Simulation summary

hybrid DFT (HSE06) gives a lanthanum-on-zirconium substitution in ordered Hf0.5Zr0.5O2 (Pc) (polar orthorhombic phase, Hf and Zr in alternate (001) planes, charge +2, spin 3/2, about C1 symmetry, nucleus: O with 1 Hf at 2.09 Å, 1 O at 2.09 Å, 1 Zr at 2.14 Å and 1 La at 2.32 Å, 5.2 Å from the atom with the most spin) (remark: a lower, rearranged state exists; the ground state is unsure; the defect's images may have set the spin's place) a net p spin on the atom (in its PAW sphere) of 0.462 electrons.
DFT (r2SCAN) predicts that an In atom (bonded to 6 O; 3.43 Å from the defect) at an O vacancy holding one H (charge +1; as H on metal; the missing O was bonded to 3 In and 1 Zn; nearest metals Zn at 1.8 Å, In at 2.1 Å, In at 2.3 Å, In at 2.6 Å and In at 3.4 Å) in amorphous In-Zn oxide (In:Zn = 2:1) (remark: not checked against measurements; a learned potential made the glass; without the cell's charged background, about 0.2 eV higher per unit of positive charge; with the core hole its sign may differ) has an initial-state In 1s binding-energy shift (relative to its element's mean in the defect-free film) of 0.16 eV and an initial-state In 1s binding-energy shift (relative to the same atom without the defect) of 0.12 eV.
r²SCAN+rVV10 predicts that the reaction C2H5O* → C2H4O + H* at a full inhibitor layer of ethanol (bound by EtOH → C2H5O* + ½ H2; 6.7 per nm²) on bare W(110) slab (in-plane cell area 1.48 nm²) has a C-H distance at the transition state (a bond that the reaction breaks) of 1.55 Å and a lower bound on the transition state's imaginary frequency of 872 cm-1.
rev-vdW-DF2 gives AlCpI2 adsorbed on Al/Co-terminated CoAl(110) (remark: a bond is so stretched that an adsorbate may be little more than its pieces; close to its periodic image, so may depend on the cell's size) a longest C-C bond length within the adsorbate of 1.53 Å, a Al-C bond length within the adsorbate of 2.14 Å and a Al-I bond length within the adsorbate of 2.54 Å.
ωB97X-D3(BJ) gives gaseous Mo(iPr)F5⁻ (doublet, anion of: pentafluoro(isopropyl)molybdenum) a Mo-C distance (center to ligand) of 2.150 Å, a shortest Mo-F distance (center to ligand) of 1.866 Å, a longest Mo-F distance (center to ligand) of 1.932 Å, a smallest C-Mo-F angle of 78 degrees, a largest C-Mo-F angle of 157 degrees and a smallest F-Mo-F angle of 79 degrees.
r²SCAN+rVV10 predicts that the ligand transfer F* + AlCl(CH3)2 → Cl* + AlF(CH3)2, which hands Cl to a top Zn atom (originally bonded to 5 F) on ZnF2 (110) (1.65 nm² slab cell) (remark: the product has a lower form) has a length of the new Cl-Zn bond in the product of 2.33 Å.
harmonic transition-state theory on optB88-vdW//rev-vdW-DF2 predicts that the dissociation step *CC(O)O → *CO2 + *C on the (211) facet of Ir (remark: the same calculation in rev-vdW-DF2 missed its lab check on barriers) has a log10 of the forward rate constant in s⁻¹ (200 °C) of 3.1, a log10 of the forward rate constant in s⁻¹ (300 °C) of 5.0, a log10 of the forward rate constant in s⁻¹ (400 °C) of 6.4 and a log10 of the backward rate constant in s⁻¹ (300 °C, per site at unit coverages) of 3.4.
DFT (PBEsol) predicts that the band of the Si-H stretch of SiH3 bonded to Si (2 modes per cell) at the reacting site after the step Si2H6(g) → Si2H5* + H* (at two bonded surface atoms (bare Si and bare Si)) on otherwise H-terminated Si(110) (1.3 nm² per periodic cell) (remark: the product may have lower forms) has a mean length of the stretching bonds of 1.501 Å.
ωB97X-D3(BJ) gives gaseous V(SH)3⁺ (doublet, cation of: tris(sulfanyl)vanadium) a shortest V-S distance (center to ligand) of 2.137 Å, a longest V-S distance (center to ligand) of 2.153 Å, a smallest S-V-S angle of 105 degrees and a largest S-V-S angle of 114 degrees.
RPBE//rev-vdW-DF2 gives IrI* dissociation to Ir* + I* at the Al/Ir-terminated IrAl(110) surface an activation barrier from the adsorbed reactant of 0.53 eV.
r²SCAN+rVV10//rev-vdW-DF2 gives MoO2Br2* → MoOBr2* + O* on Mo(110) precovered with 3.6 Br/nm² (slab cell with a surface area of 1.12 nm²) (remark: the same calculation in rev-vdW-DF2 missed its lab check on clean surfaces' barriers; the layer rearranges into a higher form than its reference, and a lower one may exist; it may split as it lands) an activation barrier from the adsorbed reactant of 0.82 eV.
r²SCAN with HSE06 band edges gives O on As's site in cubic BAs (F-43m) (in the growth that favours it most, with chemical potentials relative to the elements of -4.07 eV for O and 0 eV for As) (remark: not checked against measurements) a formation energy with Fermi level at valence band top (charge +1) of 4.52 eV, a formation energy with Fermi level at valence band top (charge 0) of 4.88 eV, a formation energy with Fermi level at valence band top (charge -1) of 6.00 eV and a formation energy with Fermi level in mid gap of 4.88 eV.
DFT (r2SCAN) predicts that a tantalum-on-hafnium substitution in hafnon (hafnium silicate) has a Bader charge of the Ta atom (defect charge +1) of 3.13 e, a Bader charge of the Ta atom (defect charge 0) of 2.70 e and a Bader charge of the Ta atom (defect charge -1) of 2.21 e.
r²SCAN+rVV10 predicts that TiCl4 on hydroxylated h-La2O3(0001) (10.0 OH/nm²) (molecular adsorption, coverage 0.83 nm⁻²) (remark: one of several forms of this termination; the surface is metastable, as it has a lower form; a bond of the surface opens) has a shortest bond from adsorbate Cl to surface La of 3.25 Å, a shortest bond from adsorbate Ti to surface O of 1.69 Å, a shortest hydrogen bond (O-H···Cl, from the surface's H to the acceptor) of 2.20 Å and a largest change in Ti-Cl bond length on adsorption of 0.282 Å.
r²SCAN+rVV10 gives a surface Cu atom (bonded to H and 9 Cu, and to Si of the adsorbate; 0.1 Å above the adsorbate-free surface's top heavy atom; one of 4 alike) beside intact adsorbed trisilylamine on Cu(111) (clean surface) (surface coverage 1.14 nm⁻²) a bond length Cu-H of 1.63 Å, a shortest bond length Cu-Cu of 2.49 Å, a longest bond length Cu-Cu of 2.56 Å and a bond length Cu-Si (to the adsorbate) of 2.40 Å.
rev-vdW-DF2 with HSE06 band edges predicts that Au on In's site in ZnInGaO4 (R3m) (with the pure elements as reservoirs) (remark: not checked against measurements) has a formation energy with Fermi level in mid gap of 4.61 eV and a most stable charge with Fermi level in mid gap of 1 e.
r²SCAN ΔSCF on r²SCAN+rVV10 geometries predicts that a C atom (in C2H5O; bonded to 3 H and C) of reacted EtOH (split into C2H5O (on Si) and H (on N)) on clean β-Si3N4(0001) surface (surface coverage 0.67 nm⁻²) (remark: not checked against measurements; the surface is metastable, as it has a lower form; other products may be lower) has a core-level C 1s binding-energy shift (relative to C bonded to 3 H and C in gaseous EtOH) of -0.78 eV, an initial-state part of the C 1s shift (relative to C bonded to 3 H and C in gaseous EtOH) of 0.25 eV and a final-state (screening) part of the C 1s shift (relative to C bonded to 3 H and C in gaseous EtOH) of -1.03 eV.
harmonic transition-state theory on RPBE//rev-vdW-DF2 predicts that bond scission in adsorbed CCHCHC to give 2 CHC* on Ru(10-15) has a log10 of the forward rate constant in s⁻¹ (200 °C) of 4.5, a log10 of the forward rate constant in s⁻¹ (300 °C) of 6.0, a log10 of the forward rate constant in s⁻¹ (400 °C) of 7.1 and a log10 of the backward rate constant in s⁻¹ (300 °C, per site at unit coverages) of -0.1.
LAK on r²SCAN geometries gives a Zn atom (bonded to 4 O; 3.82 Å from the defect) at an O vacancy holding one H (charge +1; as H on metal; the missing O was bonded to 2 In, 1 Ga and 1 Zn; nearest metals In at 2.0 Å, In at 2.2 Å, Ga at 2.3 Å, Zn at 2.9 Å and Ga at 3.3 Å) in non-crystalline In–Ga–Zn oxide with [In]:[Ga]:[Zn] = 3:1:2 (remark: such values missed their lab check; a learned potential made the glass) a quadrupole coupling C_Q of ⁶⁷Zn of -25.6 MHz.
RPBE predicts that thorium at the coincidence-lattice interface of iridium (111) with the (0001) face of β-phase Si3N4 (area per solute 1.60 nm², supercell with 25:3 surface cells, rotation angle 30°, in-plane strains in Si3N4 of 3.2% and 3.2%) (remark: the same calculation in r2SCAN missed its lab check; an idealized interface, with no sites tried inside the Si3N4; includes a transfer of charge that parted faces wouldn't have) has a Rice-Wang change in the work of separation per solute atom (negative if embrittling) (solute on the Si3N4 fracture surface) of 1.86 eV.
r²SCAN+rVV10 predicts that the Ru2 cluster on a (101)-oriented α-cristobalite SiO2 substrate with an areal density of 4.9 Si-CH3/nm² (remark: this method missed its lab check; reactions weren't searched for, so a lower one may exist) has an energy of a form that breaks surface bonds, relative to the lowest intact form of -1.71 eV.
DFT (r2SCAN) predicts that an O atom (bonded to 3 In and 1 Ga; 2.86 Å from the defect) at an O vacancy holding one H (charge +1; as H on metal; the missing O was bonded to 2 In and 1 Ga; nearest metals Ga at 1.6 Å, In at 2.2 Å, In at 2.6 Å, In at 3.2 Å and In at 3.6 Å) in non-crystalline In–Ga–Zn oxide with [In]:[Ga]:[Zn] = 3:1:1 (remark: not checked against measurements; a learned potential made the glass; without the cell's charged background, about 0.2 eV higher per unit of positive charge; with the core hole its sign may differ) has an initial-state O 1s binding-energy shift (relative to its element's mean in the defect-free film) of -0.03 eV and an initial-state O 1s binding-energy shift (relative to the same atom without the defect) of 0.09 eV.
PBEsol on HSE06 geometries gives a carbon-on-oxygen substitution adjacent to the oxygen vacancy in monoclinic zirconia (P21/c) (charge +1, spin 1/2, on the O site with 4 Zr at a mean 2.21 Å and the O site with 3 Zr at a mean 2.09 Å, about C1 symmetry, nucleus: Zr with 5 O at 2.05 to 2.18 Å and 1 C at 2.18 Å, 2.18 Å from the atom with the most spin) (remark: this charge is never the stable one; the isotropic part lacks core polarization) an axial ⁹¹Zr hyperfine coupling b (A∥ = a + 2b) of -4.67 MHz.
HISS predicts that hydrogen interstitial near the interface between monoclinic ZrO2(001) and amorphous SiO2 (within amorphous SiO2, 0.9 Å off interface 1, attached to 1 O in charge state q = +1, to 1 Si in charge state q = -1) (remark: one site in one model; shallow levels aren't counted; includes a wider rearrangement of the stack; its depth differs with its charge) has a stable charge with the Fermi level at the VBM of monoclinic ZrO2 of 1 e and a stable charge with the Fermi level at the CBM of monoclinic ZrO2 of -1 e.